First-principles data

| Formula | Space group | System | Functional | Result |
|---|---|---|---|---|
| Co7Cr | No. 225 | Mn atom occupying a Cr lattice site, 1 of 4 replaced | SevenNet-l3i5 (machine-learned potential) | substitution energy -0.01 eV |
| ordered In0.75Ga0.25N | No. 8 | neutral N vacancy (site 3 of 8), relative to the pure elements, supercell of 32 atoms | DFT-r2SCAN | formation energy 2.01 eV |
| HgSr2O2Br2 | No. 12 | neutral Hg vacancy, periodic cell with 28 atoms | DFT-r2SCAN | net spin moment of the cell 2 μB; largest spin moment on one atom 0.876 μB |
| NiY2N2 | No. 139 | - | DFT-r2SCAN | volume 14.3 Å³/atom |